Calculated properties

Formula  Method  Remark  Valence offset (film less substrate) [eV]  Conduction offset (film less substrate) [eV]
film of SrAl₄O₇(110) on MgS(100)  r2SCAN+rVV10 with HSE06 band edges  -  -1.57  0.185
film of CuAlTe₂(001) on HfSiO₄(110)  r2SCAN+rVV10 with HSE06 band edges  -  3.52  -1.66
Ibam SiS2(100) on Fm-3m HfO2(111)  r2SCAN+rVV10 with HSE06 band edges  -  0.891  -0.665
film of KErS₂(0001) on Ag₃PS₄(100)  r2SCAN+rVV10 with HSE06 band edges  4f levels left out  0.772  1.67
film of cubic ZnS(110) on HfO₂(010) [Pbca]  r2SCAN+rVV10 with HSE06 band edges  -  2.19  -0.411
film of ScPdSb(100) on BaSnO₃(100)  r2SCAN+rVV10 with HSE06 band edges  -  3.16  0.980
film of NaI(110) on Ag₂GeO₃(011), lattice match 2  r2SCAN+rVV10 with HSE06 band edges  -  -0.118  3.11
film of SiS₂(010) on InGaSb₂(001) [zincblende (100)]  r2SCAN+rVV10 with HSE06 band edges  -  -2.76  1.01
R-3m LiCoO2(10-14) on Fd-3m Ge(110), fit 2  r2SCAN+rVV10 with HSE06 band edges  -  -2.11  1.48
film of BaO₂(001) on AlInN₂(010) [wurtzite (10-10)], lattice match 3  r2SCAN+rVV10 with HSE06 band edges  -  -0.618  0.724
film of Bi₄O₇(100) on rhombohedral GeTe(112̄0)  r2SCAN+rVV10 with HSE06 band edges  -  -0.857  0.528
film of RuAl₂(001) on AlP(100)  r2SCAN+rVV10 with HSE06 band edges  -  1.72  0.0523
film of NaCl(110) on Sr₂In₂O₅(100)  r2SCAN+rVV10 with HSE06 band edges  -  -2.28  2.10
film of AlInP₂(100) [zincblende (110)] on Ca₂SiO₄(100)  r2SCAN+rVV10 with HSE06 band edges  -  1.53  -2.22
film of BeAl₂O₄(010) on LiI(110), lattice match 2  r2SCAN+rVV10 with HSE06 band edges  -  -2.78  0.663
Fm-3m K2Se(110) on F-43m GaAs(110)  r2SCAN+rVV10 with HSE06 band edges  -  -1.71  -0.0597
P-4m2 InGaAs2(001) [zincblende (100)] on Fm-3m MgO(100)  r2SCAN+rVV10 with HSE06 band edges  -  3.08  -3.06
I41/amd ScVO4(101) on Fd-3m Si(110)  r2SCAN+rVV10 with HSE06 band edges  -  -3.17  -0.151
film of LaOCl(001) on Ba₂BiSbO₆(112̄0), lattice match 3  r2SCAN+rVV10 with HSE06 band edges  -  -1.39  1.51
film of SnO₂(100) on rhombohedral Al₂O₃(0001)  r2SCAN+rVV10 with HSE06 band edges  -  -1.44  -6.78
film of ZnSe(111)B on CdBr₂(0001) [4H polytype], lattice match 2  r2SCAN+rVV10 with HSE06 band edges  -  2.79  1.24
film of GaSb(111)A on BiI₃(011̄2)  r2SCAN+rVV10 with HSE06 band edges  -  1.79  0.406
film of ScAlN₂(010) [wurtzite (10-10)] on InGaAs₂(100) [zincblende (110)]  r2SCAN+rVV10 with HSE06 band edges  -  -1.78  1.87
film of Ba₂ZnO₃(001) on CuScO₂(112̄0)  r2SCAN+rVV10 with HSE06 band edges  -  -1.24  -0.424
film of BaAu₂O₄(100) on AgCu₂PS₄(110)  r2SCAN+rVV10 with HSE06 band edges  -  -0.931  -0.419
film of Nb₂Se₉(010) on hexagonal MoS₂(0001)  r2SCAN+rVV10 with HSE06 band edges  -  -0.183  -0.142
film of TeO₃(0001) on GaS(0001)  r2SCAN+rVV10 with HSE06 band edges  -  -2.92  -2.05
film of cubic HfO₂(110) on ScAlN₂(110) [wurtzite (10-10)]  r2SCAN+rVV10 with HSE06 band edges  -  -0.942  0.280
film of NaInSe₂(101̄4) on CuInSe₂(110)  r2SCAN+rVV10 with HSE06 band edges  -  -1.03  0.0112
film of SrCO₃(001) on GaAs(110)  r2SCAN+rVV10 with HSE06 band edges  -  -2.70  2.39
film of InSbS₃(001) on SnS₂(0001)  r2SCAN+rVV10 with HSE06 band edges  -  0.721  0.590
I4/mcm SrS2(112) on Cmc21 SrBi2Ta2O9(100)  r2SCAN+rVV10 with HSE06 band edges  -  2.95  1.59